Simulation summary

## orthorhombic lithium silver selenide Li3AgSe2 (Ibam)
AFQMC on the volume (with the RPA's size correction) results
B_0 (AFQMC): 34.6 GPa
equilibrium volume V_0 from auxiliary-field QMC: 19.54 Å³/atom
volume correction ΔV/V from AFQMC: -1.1 %

## cubic LiSiB (F-43m)
AFQMC on the volume (with the RPA's size correction) results
B_0 (AFQMC): 122.2 GPa
equilibrium volume V_0 from auxiliary-field QMC: 10.38 Å³/atom
volume correction ΔV/V from AFQMC: 0.1 %